Simulation summary

PBEsol gives ordered PtS0.5SeTe0.5 in Cm, No. 8 an atomic volume of 20.6 Å3/atom. LDA predicts that ordered BaI1.25Cl0.75 in Pm, No. 6 has an atomic volume of 34.7 Å3/atom. rigid-ion Morse (force field) gives ordered Mg0.5Zn0.5GeO3 in R3, No. 146 an atomic volume of 9.8 Å3/atom. LDA gives K2BiAsSnS6 in P3, No. 143 an atomic volume of 25.2 Å3/atom.